Calculated properties

Mg-doped rock-salt SrO (2 Mg replacing Sr in 16 formula units), one fully relaxed SQS supercell, Cm symmetry, apc ≤ bpc ≤ cpc; DFT (LDA) (remark: not checked against measurements; includes local shifts around the defects); site-averaged Sr polar displacement δa 0.014 Å; average b-axis polar displacement of strontium atoms 0.034 Å; site-averaged Sr polar displacement δc 0.034 Å; ionic polarisation using formal charges 9.0 μC cm⁻²